At the r²SCAN+SOC level, a neutral platinum vacancy defect (VPt) (12-fold site) in CoPt₄Ni₃Si₄ (space group No. 6) (24-atom cell, μi = μi(pure element)) (remark: doubtful: it includes the strain energy of another functional's geometry) shows a defect formation enthalpy ΔHf of 1.22 eV.